Task: estimate the r2SCAN+rVV10 result for neutral F at an interstitial site in MnTe2S6 (space group C2/m) (27-atom cell, chemical potentials of the pure elements) (remark: doubtful: a reported test of magnetic order or of stability may not show what is said of it).
Answer: E_form -1.80 eV

Task: estimate the HSE result for O substituting for N (next to 2 In, 3 Sc and 1 Y) in Y3Sc2InN6 (space group Cm) (1 of 12 replaced).
Answer: calculated widest gap in the density of states around EF 1.554 eV and calculated electronic gap between occupied and empty levels 0.000 eV

Task: estimate the r²SCAN result for a neutral vacancy on the Ag sublattice in Mg6Ag2Ga (space group P-3m1) (periodic cell with 36 atoms).
Answer: avg. 1NN radial relaxation around the defect (+ outward, − inward) -0.020 angstrom and largest displacement magnitude among host-lattice atoms 0.305 angstrom

Task: estimate the BEEF-vdW result for CaAu2 (space group Imma).
Answer: DOS near EF (about ±0.4 eV) 0.329 states/eV per atom